Simulation summary

Within HSE06 on r2SCAN geometries, an O atom (bonded to 1 In, 2 Ga and 1 Zn at 1.83 to 2.46 Å) in reduced-density amorphous InGaZnO4 (ρ = 5.53 g cm⁻³) (melt-quench model no. 6, without defects) (remark: such values missed their lab check; a learned potential made the glass) is found to have a ¹⁷O NMR quadrupolar coupling parameter C_Q of 4.63 MHz.